According to PBEsol+D3, a 2D sheet of monoclinic Bi$_2$Sb$_4$SeTe$_8$ (Cm, #8) (2L) (remark: doubtful) has a CBM depth below vacuum of 4.3 eV.
According to sX-LDA, a (110) slab of cubic HfNH (F-43m, #216) (10.4 Å thick) has a calculated band gap E$_g$ of 2.3 eV.
At the MS-PBEl level, neutral antisite molybdenum on the selenium sublattice (MoSe) (3-fold site) in Chevrel phase CeMo$_6$Se$_8$ (R-3, #148) (30-atom host supercell, chemical potentials taken from the elemental phases) (remark: doubtful: it includes the strain energy of another functional's geometry) shows an energy of formation of 4.9 eV.
According to r²SCAN, a (100) slab of tetragonal LaTiAlGe$_2$ (I-4m2, #119) (8.1 Å thick) has a mean NN distance of 2.659 Å, a slab thickness d between the centres of the outermost atoms of 6.554 Å and a closest atom–atom distance of 2.491 Å.